DFT results

compound & case & method & remark & ε11^S (static, ⊥ c) & κ33 (static, fixed strain) \\
\hline
GaN (wurtzite), Mg content 25% and W content 8.33% of cation sites & stress-free, one quasi-random Ga32Mg12W4N48 cell & DFT-PBEsol & not checked against measurements & 12.09 & 13.49 \\
Al0.75Sc0.25N (wurtzite), La content 16.7% of cation sites & (0001) film at +1% biaxial strain, one quasi-random Al28Sc12La8N48 cell & DFT (r2SCAN) & not checked against measurements & 12.95 & 16.68 \\
wurtzite AlN with Sc on 41.7% of the cation sites, with the dopants confined to every second basal plane & stress-free, Al28Sc20N48 cell & DFT (LDA) & - & 10.44 & 12.74 \\
wurtzite-type AlN doped with hafnium on 2.08% of the cation sites and carbon on 2.08% of the anion sites & stress-free, one quasi-random Al47HfCN47 cell & DFT-PBEsol & - & 8.47 & 10.94 \\